First-principles data

crystal & space group & method & result \\
\hline
trigonal Ti$_2$WCo$_9$(0001) slab & No. 164 & r²SCAN & workfunction 4.85 eV \\
orthorhombic Hf$_3$MoAs$_6$ & No. 26 & r2SCAN+rVV10 & mean atomic volume 18.4 Å³ per atom \\
triclinic NaCaY$_2$Mn$_2$Zr$_2$O$_{12}$ & No. 1 & r²SCAN & mean atomic volume 11.7 Å³ per atom \\
SrHgSn & P63mc & r2SCANh & formation energy from the elements -0.65 eV/atom \\
cubic Ga$_3$MoO$_6$ & No. 206 & r²SCAN & compression modulus 212 GPa \\
orthorhombic CuAlS$_2$ & No. 26 & r²SCAN & formation energy from the elements -0.96 eV/atom \\
triclinic Ba$_5$Ti$_8$ReO$_{23}$ & No. 1 & r2SCAN+U & highest magnetic moment on any atom 1.20 μ_B; net magnetization 0.00 T; magnetic energy difference ΔE = E$_{other}$ − E$_{FM}$ (lowest-energy other order) -128 meV per magnetic atom \\
monoclinic CoAu$_2$Mo$_2$Te$_5$ & No. 11 & r2SCAN+rVV10 & mass per unit volume 9.23 g/cm^3; energy relative to competing phases 51 meV atom⁻¹; DOS at E$_F$ 0.14 per eV per atom \\